First-principles data

Crystal & System & Theory & Remark & Length of the new Sn-O bond in the product [Å] \\
\hline
hydroxylated rutile SnO$_2$(110) with 4.7 terminal OH and 4.7 bridging OH per nm² & reaction O-Sn(tBu)(NMe2)2* + H2O → O-Sn(tBu)(NMe2)(OH)* + HNMe2 (co-reactant's ligand exchange; following O-H* + Sn(tBu)(NMe2)3 → O-Sn(tBu)(NMe2)2* + HNMe2; the grafted Sn is bonded to one O of the surface), periodic surface cell, 1.29 nm² & r2SCAN+rVV10 & other bonds change too; sensitive to the slab's thickness & 1.96 \\